Calculated properties

[DFT (PBEsol)] fcc Cu(111) / L12 Al3Sc(111) junction, bottom-to-top order, 16:3 surface-cell match, maximum strain 0.5%, 30° twist between close-packed rows of successive crystals (remark: the same calculation in r2SCAN missed its lab check; an idealized interface): Wad of the Cu/Al3Sc interface with Cu below = 2.73 J/m²
[binary-encounter-Bethe (BEB) theory on Hartree-Fock orbitals with an ωB97M-V threshold] gaseous GeMeI3, name: triiodo(methyl)germane (remark: not checked against measurements): total ionisation cross section σ_ion for 70 eV electrons = 20.8 Å², total ionisation cross section σ_ion for 100 eV electrons = 19.1 Å², total ionisation cross section σ_ion for 200 eV electrons = 14.0 Å², total ionisation cross section σ_ion for 500 eV electrons = 7.68 Å², total ionisation cross section σ_ion for 1000 eV electrons = 4.53 Å²